Within PET-OMat-S (machine-learned potential), a sheet of Cd2SSe is found to have a ΔE_f of -0.40 eV/atom. Within MACE-MPA-0 (machine-learned potential), zeta phase FeZn13 is found to have a ΔE_f of -0.03 eV/atom. Hf2ZrVN4 in Pmmm, no. 47 was studied in r²SCAN+rVV10 (remark: doubtful: it includes the strain energy of another functional's geometry), where its ΔE_f equals -1.90 eV/atom. Ta6NiPt in Pm-3, no. 200 was studied in PBEsol, where its ΔE_f equals -0.25 eV/atom. Within PET-MAD-S 1.6 (machine-learned potential), In3AlAs2Sb2 in Pmm2 is found to have a ΔE_f of -0.31 eV/atom. Within r2SCAN, Cd3Be2Se4Te in Imm2, no. 44 is found to have a ΔE_f of -0.70 eV/atom. TiIn7 in Fm-3m, no. 225 was studied in r²SCAN+D3(BJ)-ATM, where its ΔE_f equals 0.03 eV/atom. Within PET-OMAD-S (machine-learned potential), Heusler ScPt2Al is found to have a ΔE_f of -1.11 eV/atom. SrY2F8 in P4/mmm, no. 123 was studied in MS2 (remark: doubtful: it includes the strain energy of another functional's geometry), where its ΔE_f equals -3.99 eV/atom. InGaAl3O8 in Cm, no. 8 was studied in LDA (remark: doubtful: it includes the strain energy of another functional's geometry), where its ΔE_f equals -2.71 eV/atom. Cd2CoSn in P63/mmc was studied in PBEsol, where its ΔE_f equals 0.04 eV/atom. Within MACE-MPA-0+D3(BJ) (machine-learned potential), BiTaO4 in Cmc21 is found to have a ΔE_f of -2.45 eV/atom. Within RPA@r²SCAN, Zr4RuPd in P4/mmm, no. 123 is found to have a ΔE_f of -0.46 eV/atom. Within r2SCAN, YPd in Cmcm is found to have a ΔE_f of -0.95 eV/atom. Experimentally, YPd (phase not stated) has a formation enthalpy of -190 kJ/mol (298 K, high temperature calorimetry). Within r2SCAN, Ti5Cu6Al in Immm, no. 71 is found to have a ΔE_f of -0.16 eV/atom. Within PBEsol, Ta8Ni3Pt in Ibam is found to have a ΔE_f of -0.30 eV/atom.